First-principles data

Pd3Pt3Sc2 (Pmmm) by DFT (r2SCAN) → mean atomic volume 15.8 Å^3/atom
Sc4Co2NiZn (R-3m), +4.5% uniaxial strain along [1-100] by WC → DOS within ~0.2 eV of E_F 0.729 states/eV per atom
W2MnMgO8 (P2), uud spin arrangement by B1WC → calculated band gap 2.53 eV
WMoSb3 (Cm), P = 4 GPa by SOGGA11 → mean atomic volume 20.8 Å^3/atom
Cu2BaS4 (I41/a) by MACE-MPA-0 (machine-learned potential) → modulus of rigidity (Hill average) 8.69 GPa, Young's modulus E in the Hill approximation 24.65 GPa, single-crystal elastic constant C11 62.29 GPa, single-crystal elastic constant C12 40.46 GPa, single-crystal elastic constant C13 42.82 GPa, single-crystal elastic constant C33 88.01 GPa
TaTlF8 (Amm2) by DFT (r2SCAN) → m_e* 0.47 m_e
FeSc5Te4 (I4/m), P = 0.5 GPa by DFT-PBEsol → DOS within ~0.2 eV of E_F 0.768 states/eV per atom, spin polarization near E_F 8.79 %, largest on-site spin moment 0.061 Bohr magnetons
Ag3PdLa4 (Pmm2) by DFT-PBEsol → wavenumber of the lowest-lying optical phonon at the Brillouin zone centre (negative if imaginary) 20.06 1/cm
PtNiGeSi (P4mm) by hybrid DFT (HSE06) (remark: doubtful: it includes the strain energy of another functional's geometry) → formation enthalpy -0.42 eV atom⁻¹
Al6PtCo (P-6m2) by EAM (force field) (remark: without LO-TO splitting) → ω_max(Γ) 264 1/cm
ordered Sr0.5Ca0.5Sc2O4 (Amm2), constrained to the SrCaY4O8 lattice by DFT (r2SCAN) → calculated band gap 3.43 eV
LuCaNaH6 (P-6) by BEEF-vdW → calculated band gap 3.46 eV
PdOsSc2 (P4/mmm) by DFT (LDA) → mean atomic volume 16.2 Å^3/atom
AgSbS2 (Pma2) by r2SCAN+rVV10 (remark: doubtful: it includes the strain energy of another functional's geometry) → formation enthalpy -0.26 eV atom⁻¹ [experiment: AgSbS2 (phase not stated): formation enthalpy -103 kJ/mol (298 K, EMF)]
C34H20F4O2 (P-1) by mBEEF (remark: doubtful) → hole effective mass (harmonic mean over directions) 2.068 m_e
TaP (Fm-3m) by DFT (r2SCAN) → formation enthalpy -0.46 eV atom⁻¹